DFT results

HfZr₃N [Pm3̄m, cubic] by r2SCAN → calculated density 8.214 g/cc, average nearest-neighbour interatomic distance 2.464 Å, unit-cell edge length a 4.551 Å, avg. NN distance at the N site (6 neighbors) 2.275 Å
Hf₃Se₅Te [R3, rhombohedral] by LDA (remark: doubtful: it includes the strain energy of another functional's geometry) → heat of formation -1.2 eV/atom
RbKAlF₅ [Pmmm, orthorhombic] by vdW-DF3-opt2 → B0 30 GPa
MoGaOCl₄ [C2, monoclinic] by rVV10 → average volume per atom 23 A^3/atom
LiAgAl₂Te₄ [I4̄, tetragonal] by r2SCAN → average volume per atom 30 A^3/atom
YGeS [P4/nmm, tetragonal] by r2SCAN → heat of formation -1.5 eV/atom
SnPbGeTe3 [Cc] by r2SCAN → polycrystalline longitudinal sound velocity 2.798 km/s, polycrystalline transverse sound velocity 1.623 km/s, Debye temperature ΘD from the average sound velocity 167.8 K
Ca₂Co₂BSi [Immm, orthorhombic], under biaxial strain of -2% in the (100) plane by HSE06 → average DOS within approximately ±0.2 eV of the Fermi level 0.297 states/eV per atom, average of the two in-plane principal stresses (tension taken as positive) -3.574 GPa
Tl3OI [Pm-3m] by revTPSS → average volume per atom 29 A^3/atom
In₂Al₂AsSb₃ [R3m, rhombohedral] by r2SCAN (remark: without LO-TO splitting) → highest phonon wavenumber at q = 0 (without LO–TO splitting) 346 cm⁻¹
Sc₄In₃N₇ [R3m, rhombohedral], uniaxial strain ∥ [0001]: -3% by HSE06 → calculated band gap Eg 2.0 eV
BeMg₃Se₂Te₂ [Pmm2, orthorhombic] by r2SCAN+rVV10 → calculated direct band gap 2.605 eV
zirconium monogermanide [Fm3̄m, cubic] by r2SCAN → B0 116 GPa
Al2PBi [I-42d] by PBEsol → average volume per atom 25 A^3/atom
CaLaCoGa [F-43m] by r2SCAN (remark: not the ground state) → average DOS within approximately ±0.2 eV of the Fermi level 0.634 states/eV per atom, mean carrier speed at the Fermi energy 3.893 10⁵ m/s, near-EF spin polarization 3.72 %, largest local spin magnetic moment μ_spin 1.842 Bohr magnetons
Li₂HgSnSSe₃ [Cm, monoclinic] by LDA → CBM effective mass 0.13 m_e
ordered Hg₀.₈Mg₀.₂S [R3̄m, rhombohedral] by r2SCAN → average volume per atom 20 A^3/atom
Li₂AlIrO₄ [P2/m, monoclinic] by TPSS → calculated direct band gap 2.101 eV
ZnHfN₂ [P3m1, trigonal], uniaxial strain ∥ [0001]: +4.5% by HSE06 → calculated direct band gap 3.096 eV
Au2In2Sb [P-3m1], -4.5% uniaxial strain along [11-20], other dimensions held by PBEsol (remark: without LO-TO splitting) → highest phonon wavenumber at q = 0 (without LO–TO splitting) 154 cm⁻¹
lithium gallium ditelluride [P4̄m2, tetragonal] by rSCAN → average volume per atom 30 A^3/atom
ScZr₂MgN [P4/mmm, tetragonal] by HISS → average DOS within approximately ±0.2 eV of the Fermi level 0.356 states/eV per atom
K₂SnH₆ [P3̄m1, trigonal] by r2SCAN+D3(BJ) → static dielectric constant κ 8
Ti₃SiC [Pm3̄m, cubic], cell parameters taken from Ti₃GaC by PET-OMat-S (machine-learned potential) (remark: without LO-TO splitting) → highest phonon wavenumber at q = 0 (without LO–TO splitting) 672 cm⁻¹